Calculated properties

compound & symmetry & functional & remark & result & expt. \\
\hline
ordered AgGaSe1.5S0.5 & C2, monoclinic & DFT (r2SCAN) & - & ω_max 361 cm^-1; zone-center wavenumber νLO of the highest longitudinal mode 361 cm^-1; mean phonon frequency 151 cm^-1; Debye temp. (from avg. phonon frequency) 290 K; widest phononic band gap 43 cm^-1; zero-point energy (ZPE) 28.1 meV/atom & - \\
C10H6CoN6NaO8 & P-1 & r2SCAN+rVV10 & - & ω_max 3193 cm^-1; zone-center wavenumber νLO of the highest longitudinal mode 3193 cm^-1; mean phonon frequency 881 cm^-1; Debye temp. (from avg. phonon frequency) 1690 K; widest phononic band gap 1464 cm^-1; zero-point energy (ZPE) 163.9 meV/atom & - \\
InSnTe3 & C2/m, monoclinic & r2SCAN+rVV10 & - & ω_max 171 cm^-1; mean phonon frequency 89 cm^-1; Debye temp. (from avg. phonon frequency) 171 K; widest phononic band gap 0 cm^-1; zero-point energy (ZPE) 16.6 meV/atom; gravimetric heat capacity at constant volume (298 K) 0.199 J/(g K) & - \\
Cs2ZnBr4 & Pnma, orthorhombic & r2SCAN+rVV10 & - & ω_max 237 cm^-1; zone-center wavenumber νLO of the highest longitudinal mode 235 cm^-1; mean phonon frequency 87 cm^-1; Debye temp. (from avg. phonon frequency) 167 K; widest phononic band gap 68 cm^-1; zero-point energy (ZPE) 16.2 meV/atom & - \\
Au7P10I & P-31m, trigonal & DFT (r2SCAN) & - & ω_max 523 cm^-1; mean phonon frequency 224 cm^-1; Debye temp. (from avg. phonon frequency) 430 K; widest phononic band gap 26 cm^-1; zero-point energy (ZPE) 41.7 meV/atom; gravimetric heat capacity at constant volume (298 K) 0.216 J/(g K) & - \\
ScInIrO6 & P-31c, trigonal & DFT (r2SCAN) & - & ω_max 724 cm^-1; mean phonon frequency 369 cm^-1; Debye temp. (from avg. phonon frequency) 707 K; widest phononic band gap 37 cm^-1; zero-point energy (ZPE) 68.6 meV/atom; gravimetric heat capacity at constant volume (298 K) 0.377 J/(g K) & - \\
Ba2NdRuO6 & C2/m, monoclinic & DFT (r2SCAN) & - & ω_max 763 cm^-1; mean phonon frequency 279 cm^-1; Debye temp. (from avg. phonon frequency) 534 K; widest phononic band gap 88 cm^-1; zero-point energy (ZPE) 51.8 meV/atom; gravimetric heat capacity at constant volume (298 K) 0.337 J/(g K) & - \\
Mg2NiF6 & P4_2/mnm, tetragonal & r2SCAN+U & - & ω_max 596 cm^-1; zone-center wavenumber νLO of the highest longitudinal mode 596 cm^-1; mean phonon frequency 314 cm^-1; Debye temp. (from avg. phonon frequency) 603 K; widest phononic band gap 0 cm^-1; zero-point energy (ZPE) 58.5 meV/atom & - \\
β-Ta & P4_2/mnm, tetragonal & DFT (r2SCAN) & - & ω_max 235 cm^-1; mean phonon frequency 129 cm^-1; Debye temp. (from avg. phonon frequency) 247 K; widest phononic band gap 0 cm^-1; zero-point energy (ZPE) 23.9 meV/atom; gravimetric heat capacity at constant volume (298 K) 0.133 J/(g K) & Ta (phase not stated): Debye temperature = 240 K (low-temperature limit, approximate) \\
Ca3ZrSi2O9 & P2_1/c, monoclinic & DFT (r2SCAN) & - & ω_max 1090 cm^-1; zone-center wavenumber νLO of the highest longitudinal mode 1090 cm^-1; mean phonon frequency 415 cm^-1; Debye temp. (from avg. phonon frequency) 797 K; widest phononic band gap 180 cm^-1; zero-point energy (ZPE) 77.2 meV/atom & - \\
Mg2FeRuO6 & R3, rhombohedral & r2SCAN+U & - & ω_max 726 cm^-1; zone-center wavenumber νLO of the highest longitudinal mode 716 cm^-1; mean phonon frequency 388 cm^-1; Debye temp. (from avg. phonon frequency) 744 K; widest phononic band gap 54 cm^-1; zero-point energy (ZPE) 72.1 meV/atom & - \\
MgSe2O7 & P-1, triclinic & DFT (r2SCAN) & - & ω_max 1025 cm^-1; zone-center wavenumber νLO of the highest longitudinal mode 1024 cm^-1; mean phonon frequency 416 cm^-1; Debye temp. (from avg. phonon frequency) 797 K; widest phononic band gap 184 cm^-1; zero-point energy (ZPE) 77.3 meV/atom & - \\
FeSc(AsO4)2 & I-4m2 & r2SCAN+U & - & ω_max 969 cm^-1; zone-center wavenumber νLO of the highest longitudinal mode 947 cm^-1; mean phonon frequency 403 cm^-1; Debye temp. (from avg. phonon frequency) 773 K; widest phononic band gap 231 cm^-1; zero-point energy (ZPE) 75.0 meV/atom & - \\
CaIn2As2 & R-3m & r2SCAN+rVV10 & may be too low, without LO-TO splitting & ω_max 231 cm^-1 & - \\
BaAs2O6 & P6_3/mcm, hexagonal & DFT (r2SCAN) & - & ω_max 772 cm^-1; zone-center wavenumber νLO of the highest longitudinal mode 772 cm^-1; mean phonon frequency 413 cm^-1; Debye temp. (from avg. phonon frequency) 791 K; widest phononic band gap 12 cm^-1; zero-point energy (ZPE) 76.7 meV/atom & - \\
ε-Bi2O3 & - & DFT (r2SCAN) & - & ω_max 618 cm^-1; mean phonon frequency 272 cm^-1; Debye temp. (from avg. phonon frequency) 521 K; widest phononic band gap 8 cm^-1; zero-point energy (ZPE) 50.5 meV/atom; gravimetric heat capacity at constant volume (298 K) 0.223 J/(g K) & Bi2O3 (α, P21/c): Debye temperature = 316 K \\
AuV2O6 & P-1, triclinic & r2SCAN+U & - & ω_max 915 cm^-1; zone-center wavenumber νLO of the highest longitudinal mode 915 cm^-1; mean phonon frequency 382 cm^-1; Debye temp. (from avg. phonon frequency) 734 K; widest phononic band gap 16 cm^-1; zero-point energy (ZPE) 71.1 meV/atom & - \\
AgSbP2S6 & P-1, triclinic & r2SCAN+rVV10 & - & ω_max 629 cm^-1; zone-center wavenumber νLO of the highest longitudinal mode 629 cm^-1; mean phonon frequency 241 cm^-1; Debye temp. (from avg. phonon frequency) 462 K; widest phononic band gap 50 cm^-1; zero-point energy (ZPE) 44.8 meV/atom & - \\
Ca3Cu2O4Cl2 & I4/mmm & DFT (r2SCAN) & - & ω_max 664 cm^-1; zone-center wavenumber νLO of the highest longitudinal mode 662 cm^-1; mean phonon frequency 260 cm^-1; Debye temp. (from avg. phonon frequency) 498 K; widest phononic band gap 0 cm^-1; zero-point energy (ZPE) 48.3 meV/atom & - \\
CsNi(CN)2Cl & I4/mmm, tetragonal & DFT (r2SCAN) & - & ω_max 2229 cm^-1; mean phonon frequency 428 cm^-1; Debye temp. (from avg. phonon frequency) 821 K; widest phononic band gap 1608 cm^-1; zero-point energy (ZPE) 79.6 meV/atom; gravimetric heat capacity at constant volume (298 K) 0.488 J/(g K) & - \\
Rb2MgFeH6 & P-3m1, trigonal & DFT (r2SCAN) & - & ω_max 1563 cm^-1; mean phonon frequency 684 cm^-1; Debye temp. (from avg. phonon frequency) 1311 K; widest phononic band gap 291 cm^-1; zero-point energy (ZPE) 127.1 meV/atom; gravimetric heat capacity at constant volume (298 K) 0.503 J/(g K) & - \\
Sr4MnF10 & I4/m, tetragonal & r2SCAN+U & - & ω_max 393 cm^-1; zone-center wavenumber νLO of the highest longitudinal mode 393 cm^-1; mean phonon frequency 217 cm^-1; Debye temp. (from avg. phonon frequency) 417 K; widest phononic band gap 0 cm^-1; zero-point energy (ZPE) 40.4 meV/atom & - \\
Sn2Se3 & Cc, monoclinic & r2SCAN+rVV10 & - & ω_max 254 cm^-1; zone-center wavenumber νLO of the highest longitudinal mode 253 cm^-1; mean phonon frequency 119 cm^-1; Debye temp. (from avg. phonon frequency) 228 K; widest phononic band gap 24 cm^-1; zero-point energy (ZPE) 22.1 meV/atom & - \\
UTiNb2O10 & Fddd, orthorhombic & DFT (r2SCAN) & - & ω_max 1014 cm^-1; zone-center wavenumber νLO of the highest longitudinal mode 1014 cm^-1; mean phonon frequency 367 cm^-1; Debye temp. (from avg. phonon frequency) 703 K; widest phononic band gap 27 cm^-1; zero-point energy (ZPE) 68.2 meV/atom & - \\
GdZnAsO & P4/nmm, tetragonal & DFT (r2SCAN) & - & ω_max 562 cm^-1; zone-center wavenumber νLO of the highest longitudinal mode 530 cm^-1; mean phonon frequency 204 cm^-1; Debye temp. (from avg. phonon frequency) 392 K; widest phononic band gap 66 cm^-1; zero-point energy (ZPE) 38.0 meV/atom & - \\
CrTaO4 & I41md & r2SCAN+U & - & ω_max 858 cm^-1; mean phonon frequency 397 cm^-1; Debye temp. (from avg. phonon frequency) 761 K; widest phononic band gap 17 cm^-1; zero-point energy (ZPE) 73.8 meV/atom; gravimetric heat capacity at constant volume (298 K) 0.367 J/(g K) & - \\
Li2O & Pnma & DFT (r2SCAN) & - & ω_max 747 cm^-1; zone-center wavenumber νLO of the highest longitudinal mode 747 cm^-1; mean phonon frequency 422 cm^-1; Debye temp. (from avg. phonon frequency) 809 K; widest phononic band gap 0 cm^-1; zero-point energy (ZPE) 78.4 meV/atom & - \\
Y2O3 & R-3c & DFT (r2SCAN) & - & ω_max 624 cm^-1; zone-center wavenumber νLO of the highest longitudinal mode 624 cm^-1; mean phonon frequency 311 cm^-1; Debye temp. (from avg. phonon frequency) 596 K; widest phononic band gap 0 cm^-1; zero-point energy (ZPE) 57.8 meV/atom & Y2O3 (cubic, Ia-3): Debye temperature = 465 K (single crystal) \\
Co(SO4)2 & C2/m, monoclinic & r2SCAN+U+rVV10 & - & ω_max 1344 cm^-1; zone-center wavenumber νLO of the highest longitudinal mode 1344 cm^-1; mean phonon frequency 517 cm^-1; Debye temp. (from avg. phonon frequency) 991 K; widest phononic band gap 215 cm^-1; zero-point energy (ZPE) 96.1 meV/atom & - \\
IrPTe & Pbca, orthorhombic & DFT (r2SCAN) & - & ω_max 412 cm^-1; mean phonon frequency 220 cm^-1; Debye temp. (from avg. phonon frequency) 423 K; widest phononic band gap 119 cm^-1; zero-point energy (ZPE) 41.0 meV/atom; gravimetric heat capacity at constant volume (298 K) 0.191 J/(g K) & - \\
Zr3Cu4Si2 & P-62m, hexagonal & DFT (r2SCAN) & - & ω_max 383 cm^-1; mean phonon frequency 201 cm^-1; Debye temp. (from avg. phonon frequency) 386 K; widest phononic band gap 79 cm^-1; zero-point energy (ZPE) 37.4 meV/atom; gravimetric heat capacity at constant volume (298 K) 0.352 J/(g K) & - \\
CuZnRhO4 & Imma, orthorhombic & DFT (r2SCAN) & may be too low, without LO-TO splitting & ω_max 645 cm^-1 & - \\